First-principles data

When LaIr5 in P6/mmm (on the lattice of LaCu5) is calculated with vdW-DF-C09, the density of states within about 0.2 eV of the Fermi level is 1.059 states/eV per atom.
When CdAuLu6 in Pm-3 is calculated with PBE, the density of states within about 0.2 eV of the Fermi level is 1.222 states/eV per atom.
We ran PBE on KNi2Se2 in I4/mmm and found that its density of states within about 0.2 eV of the Fermi level is 1.210 states/eV per atom.
When CsCl-type AgLi is calculated with PBEsol, the density of states within about 0.2 eV of the Fermi level is 0.297 states/eV per atom and the mean Fermi velocity is 10.12 10⁵ m/s.
We ran WC on Ti5Zr in P-6m2 and found that its density of states within about 0.2 eV of the Fermi level is 1.011 states/eV per atom.
We ran LAK on Ti2Sr2P2OF2 in I4/mmm and found that its density of states within about 0.2 eV of the Fermi level is 0.380 states/eV per atom.
When CdFeCo2 in P4/mmm is calculated with PBE, the density of states within about 0.2 eV of the Fermi level is 0.896 states/eV per atom, the mean Fermi velocity is 2.581 10⁵ m/s, the spin polarisation near the Fermi level is -53.98 % and the largest spin moment on one atom is 2.691 μB.
We ran PBE on Pd2AuHg in Fm-3m and found that its density of states within about 0.2 eV of the Fermi level is 0.289 states/eV per atom and its mean Fermi velocity is 8.180 10⁵ m/s.
When Sn6YLu in P4/mmm is calculated with PBE, the density of states within about 0.2 eV of the Fermi level is 0.513 states/eV per atom.
When Hf2Nb2VC5 in R3m (at 1.5 GPa) is calculated with PBE, the density of states within about 0.2 eV of the Fermi level is 0.336 states/eV per atom.
When BiIn in P4/nmm (ε_[001] = -2.4%, uniaxial) is calculated with PBE (remark: doubtful), the density of states within about 0.2 eV of the Fermi level is 0.321 states/eV per atom.
When PtTiSiGe in Pmc21 (under biaxial strain of +1.5% in the (001) plane) is calculated with LAK, the density of states within about 0.2 eV of the Fermi level is 0.481 states/eV per atom, the energy relative to the unstrained cell is 4.105 meV/atom and the mean in-plane stress, positive in tension is 2.544 GPa.
We ran LDA on Sn2CuAgNi4 in R-3m (ε_[0001] = +0.75%, uniaxial) and found that its density of states within about 0.2 eV of the Fermi level is 0.519 states/eV per atom.
When VWS4 in P-6m2 is calculated with PBEsol, the density of states within about 0.2 eV of the Fermi level is 0.347 states/eV per atom, the spin polarisation near the Fermi level is -30.86 % and the largest spin moment on one atom is 0.738 μB.
When TaNbAl6 in P4/mmm (+1% biaxial strain in the (001) plane, other dimensions held) is calculated with TPSS, the density of states within about 0.2 eV of the Fermi level is 0.134 states/eV per atom.
When Ni2PtCuAl2 in P-4m2 (at 5 GPa) is calculated with LDA, the density of states within about 0.2 eV of the Fermi level is 0.590 states/eV per atom.
When ScGe2GaTe5 in P3m1 is calculated with LDA, the density of states within about 0.2 eV of the Fermi level is 0.410 states/eV per atom.
When B2 RhAl in Pm-3m is calculated with LDA, the density of states within about 0.2 eV of the Fermi level is 0.260 states/eV per atom and the mean Fermi velocity is 5.836 10⁵ m/s.
We ran PBEsol on CrMo2 in P-3m1 and found that its density of states within about 0.2 eV of the Fermi level is 0.964 states/eV per atom.
We ran vdW-DF-cx on Nb3HfN4 in R-3m (pressurized to 2 GPa) and found that its density of states within about 0.2 eV of the Fermi level is 0.392 states/eV per atom.
We ran r²SCAN on VTiGe4 in F222 and found that its density of states within about 0.2 eV of the Fermi level is 0.408 states/eV per atom.
We ran LDA on BiCuSe2 in R3m and found that its density of states within about 0.2 eV of the Fermi level is 0.419 states/eV per atom and its mean Fermi velocity is 4.677 10⁵ m/s.
When Ti2CO in R-3m (keeping the Hf2CO lattice) is calculated with LDA, the density of states within about 0.2 eV of the Fermi level is 0.522 states/eV per atom and the mean Fermi velocity is 3.117 10⁵ m/s.
We ran TPSS on ordered Ge1.5Si0.5C in P3m1 (pressurized to 1 GPa) and found that its density of states within about 0.2 eV of the Fermi level is 0.281 states/eV per atom.
When Ag3Zn in Pm-3m is calculated with PW91, the density of states within about 0.2 eV of the Fermi level is 0.267 states/eV per atom and the mean Fermi velocity is 12.40 10⁵ m/s.
When Ge in P63/mmc is calculated with PBEsol, the density of states within about 0.2 eV of the Fermi level is 0.450 states/eV per atom.
When an atomically thin sheet of ZrSeTe (-0.8% in-plane uniaxial strain perpendicular to the shortest lattice vector) is calculated with PBE, the density of states within about 0.2 eV of the Fermi level is 0.280 states/eV per atom.
When GaScO3 in Pm-3m is calculated with revPBE, the density of states within about 0.2 eV of the Fermi level is 1.000 states/eV per atom, the shear modulus (Hill average) is 21.13 GPa, the Young's modulus (Hill average) is 59.20 GPa, the elastic constant C11 is 188.7 GPa, the elastic constant C12 is 54.60 GPa and the elastic constant C44 is 7.17 GPa.
We ran r²SCAN on Cu3Au-type LiAu3 (remark: doubtful) and found that its density of states within about 0.2 eV of the Fermi level is 0.244 states/eV per atom and its mean Fermi velocity is 8.472 10⁵ m/s.
When Rh4VScLi2 in R-3m is calculated with MS2, the density of states within about 0.2 eV of the Fermi level is 0.617 states/eV per atom.
We ran LDA on CuNiZr in P-62m (+1.5% strain along the [1-100] axis, no transverse cell relaxation) and found that its density of states within about 0.2 eV of the Fermi level is 0.747 states/eV per atom.
We ran PBE on CaBe2Ge2-type Pt2SrAs2 (ε_[100] = -0.75%, uniaxial) (remark: doubtful: the k-mesh, or the interpolation on it, may be too coarse) and found that its density of states within about 0.2 eV of the Fermi level is 0.626 states/eV per atom.